First-principles data

[r2SCAN on HSE06 geometries] BN (space group #216), N monovacancy, charge 0, spin 1/2, about D2d symmetry, nucleus: B with 3 N at 1.53 to 1.60 Å, with the most spin, mean of 4 alike (remark: the sign means little, as η is near 1): ¹¹B quadrupolar coupling constant C_Q = 0.74 MHz
[HSE06] alpha-quartz SiO2 (space group P3221), B on Si's site next to Sn on Si's site, charge 0, spin 1/2, about C1 symmetry, nucleus: B with 4 O at 1.40 to 1.50 Å, part of the defect, 1.5 Å from the atom with the most spin: ¹¹B quadrupolar coupling constant C_Q = 1.21 MHz, asymmetry of the EFG tensor = 0.75, net unpaired spin inside the atomic Voronoi polyhedron = -0.016 electrons, site-projected net spin of s character (PAW sphere) = -0.004 electrons, atomic p spin population ρ_p (PAW sphere) = -0.012 electrons